## Ca2Au3Ga4Sn (space group P-4m2)
r2SCAN meta-GGA results
mean Bader charge (Ca): 1.45 e
mean Bader charge (Au): -1.23 e
mean Bader charge (Ga): 0.19 e
mean Bader charge (Sn): 0.02 e

## Hf2AsN (space group P63/mmc)
r2SCAN meta-GGA results
mean Bader charge (Hf): 1.77 e
mean Bader charge (As): -1.54 e
mean Bader charge (N): -2.01 e

## RaCoO3 (space group P63/mmc)
r2SCAN+U results
mean Bader charge (Ra): 1.68 e
mean Bader charge (Co): 1.61 e
mean Bader charge (O): -1.10 e

## Li2PbCuF8 (space group Cmmm)
r2SCAN+U results
mean Bader charge (Li): 0.93 e
mean Bader charge (Pb): 2.50 e
mean Bader charge (Cu): 1.45 e
mean Bader charge (F): -0.73 e

## Sr2GaSi3 (space group Pmm2)
r2SCAN meta-GGA results
mean Bader charge (Sr): 1.32 e
mean Bader charge (Ga): -0.45 e
mean Bader charge (Si): -0.73 e

## LiZn3F8 (space group Cm)
r2SCAN meta-GGA results
mean Bader charge (Li): 0.93 e
mean Bader charge (Zn): 1.63 e
mean Bader charge (F): -0.73 e

## La6TeBr8 (space group R-3)
r2SCAN+rVV10 results
mean Bader charge (La): 1.46 e
mean Bader charge (Te): -1.63 e
mean Bader charge (Br): -0.89 e

## ZrPd6Au5 (space group Cmmm)
r2SCAN meta-GGA results
mean Bader charge (Zr): 1.88 e
mean Bader charge (Pd): -0.12 e
mean Bader charge (Au): -0.23 e

## ErRh2Si2 (space group I4/mmm)
r2SCAN meta-GGA results
mean Bader charge (Er): 1.70 e
mean Bader charge (Rh): -1.09 e
mean Bader charge (Si): 0.24 e

## Sc3As2 (space group Pnma)
r2SCAN meta-GGA results
mean Bader charge (Sc): 1.36 e
mean Bader charge (As): -2.03 e

## Ba3Pd4In7 (space group C2/m)
r2SCAN meta-GGA results
mean Bader charge (Ba): 1.20 e
mean Bader charge (Pd): -0.93 e
mean Bader charge (In): 0.02 e

## Ti4Ru3Ir (space group Pmmm)
r2SCAN meta-GGA results
mean Bader charge (Ti): 1.48 e
mean Bader charge (Ru): -1.37 e
mean Bader charge (Ir): -1.78 e

## AgB3O5 (space group Pna21)
r2SCAN meta-GGA results
mean Bader charge (Ag): 0.71 e
mean Bader charge (B): 2.44 e
mean Bader charge (O): -1.60 e

## Sc3S2 (space group R-3m)
r2SCAN meta-GGA results
mean Bader charge (Sc): 1.09 e
mean Bader charge (S): -1.63 e

## Ru3AlGe2 (space group Cmmm)
r2SCAN meta-GGA results
mean Bader charge (Ru): -0.92 e
mean Bader charge (Al): 2.08 e
mean Bader charge (Ge): 0.35 e

## sphalerite-type CdTe
r2SCAN+rVV10 results
mean Bader charge (Cd): 0.61 e
mean Bader charge (Te): -0.61 e

## Sn3(PO4)2 (space group C2/c)
r2SCAN meta-GGA results
mean Bader charge (Sn): 1.52 e
mean Bader charge (P): 3.86 e
mean Bader charge (O): -1.54 e

## SrNi6In6 (space group Immm)
r2SCAN meta-GGA results
mean Bader charge (Sr): 1.25 e
mean Bader charge (Ni): -0.37 e
mean Bader charge (In): 0.16 e

## Ba2Pt3AgZn4 (space group P-4m2)
r2SCAN meta-GGA results
mean Bader charge (Ba): 1.31 e
mean Bader charge (Pt): -1.18 e
mean Bader charge (Ag): -0.28 e
mean Bader charge (Zn): 0.30 e

## Mn2CoB2 (space group P4/mbm)
r2SCAN meta-GGA results
mean Bader charge (Mn): 0.80 e
mean Bader charge (Co): -0.01 e
mean Bader charge (B): -0.79 e

## CaMgNbO4F (space group C2/c)
r2SCAN meta-GGA results
mean Bader charge (Ca): 1.66 e
mean Bader charge (Mg): 1.78 e
mean Bader charge (Nb): 2.67 e
mean Bader charge (O): -1.31 e
mean Bader charge (F): -0.89 e

## Y7AsS5 (space group Cmcm)
r2SCAN meta-GGA results
mean Bader charge (Y): 1.56 e
mean Bader charge (As): -2.21 e
mean Bader charge (S): -1.74 e

## Pd4Ag3 (space group I4/mmm)
r2SCAN meta-GGA results
mean Bader charge (Pd): -0.08 e
mean Bader charge (Ag): 0.10 e

## YRu2RhB2 (space group Cmmm)
r2SCAN meta-GGA results
mean Bader charge (Y): 1.69 e
mean Bader charge (Ru): -0.38 e
mean Bader charge (Rh): -0.48 e
mean Bader charge (B): -0.23 e

## PbAl2Sb2O7 (space group R32)
r2SCAN meta-GGA results
mean Bader charge (Pb): 1.54 e
mean Bader charge (Al): 2.56 e
mean Bader charge (Sb): 1.87 e
mean Bader charge (O): -1.49 e

## Ni2PtTe6 (space group C2/m)
r2SCAN+rVV10 results
mean Bader charge (Ni): 0.08 e
mean Bader charge (Pt): -0.46 e
mean Bader charge (Te): 0.05 e

## orthorhombic BaVS3 (space group Cmc21)
r2SCAN meta-GGA results
mean Bader charge (Ba): 1.56 e
mean Bader charge (V): 1.56 e
mean Bader charge (S): -1.04 e

## Co4GeB (space group Pnma)
r2SCAN meta-GGA results
mean Bader charge (Co): 0.11 e
mean Bader charge (Ge): -0.06 e
mean Bader charge (B): -0.40 e

## Li6NiBr8 (space group Fm-3m)
r2SCAN+U results
mean Bader charge (Li): 0.91 e
mean Bader charge (Ni): 1.03 e
mean Bader charge (Br): -0.81 e

## Y8As3Se5 (space group R-3m)
r2SCAN meta-GGA results
mean Bader charge (Y): 1.75 e
mean Bader charge (As): -2.03 e
mean Bader charge (Se): -1.58 e

## Sr3O2(PO4) (space group Cmc21)
r2SCAN meta-GGA results
mean Bader charge (Sr): 1.63 e
mean Bader charge (P): 3.84 e
mean Bader charge (O): -1.46 e

## Fr3K(SeO3)2 (space group P-3m1)
r2SCAN meta-GGA results
mean Bader charge (Fr): 0.88 e
mean Bader charge (K): 0.89 e
mean Bader charge (Se): 1.91 e
mean Bader charge (O): -1.22 e